First-principles data

| formula | case | functional | remark | a_iso(¹⁷O) [MHz] | ¹⁷O anisotropic hfi parameter (A∥ − a)/2 [MHz] | CQ(¹⁷O) [MHz] | asymmetry parameter of the electric-field-gradient (EFG) tensor | atomic spin population (Voronoi partitioning) [electrons] | l = 0 projected spin population in the atom's PAW sphere [electrons] |
|---|---|---|---|---|---|---|---|---|---|
| sapphire (Al2O3) | N dopant on an O site paired with a Ge dopant on an Al site, charge -1, spin 1/2, about C1 symmetry, nucleus: O with 3 Al at 1.82 to 1.98 Å and 1 Ge at 1.98 Å, 1.98 Å from the atom with the most spin, mean of 2 alike | HSE06 hybrid DFT | this charge is never the stable one | -133 | -16.5 | 2.22 | 0.55 | 0.104 | 0.015 |